{"formula": "Br-terminated Si(111) (one Br per surface Si atom)", "case": "etch step (*Si)3SiBr + HF(g) → (*Si)2SiBrF + *SiH (HF breaking the Si-Si back bond), periodic slab with a lateral area of 1.15 nm²", "xc": "rev-vdW-DF2//r2SCAN+rVV10", "remark": "not checked against measurements", "adsorption energy before reaction (negative if bound) [eV]": -0.17, "reaction energy (from the separated reactants to the product, at the best site found) [eV]": 0.60}
{"formula": "α-cristobalite SiO2(101) with a single-silanol density of 4.9 nm⁻²", "case": "reaction O-GeH3* + H2O → O-GeH2(OH)* + H2 (co-reactant's ligand exchange; following O-H* + Ge2H6 → O-GeH3* + GeH4; the grafted Ge is bonded to one O of the surface; GeH3 = germyl), periodic cell with a 1.63 nm² cross section", "xc": "rev-vdW-DF2//r2SCAN+rVV10", "remark": "not checked against measurements", "adsorption energy before reaction (negative if bound) [eV]": -0.67, "reaction energy (from the separated reactants to the separated products) [eV]": -0.59, "reaction energy (from the separated reactants to the adsorbed products, before desorption) [eV]": -0.67, "desorption energy of the gaseous product [eV]": 0.08}
{"formula": "H-terminated Ge(111) (one H per surface Ge atom)", "case": "etch step Br2(g) → Br (on a further Ge) + Br (on the site's own Ge), with the surface's Ge-Ge and Ge-Ge (the named bond) parted, and Ge-H formed (the first reaction of Br2 near the Ge-Ge back bond of (*Ge)3GeH), periodic slab with a lateral area of 1.25 nm²", "xc": "HSE06-D3(BJ)//r2SCAN+rVV10", "remark": "not checked against measurements", "adsorption energy before reaction (negative if bound) [eV]": -0.43, "reaction energy (from the separated reactants to the product) [eV]": -0.50}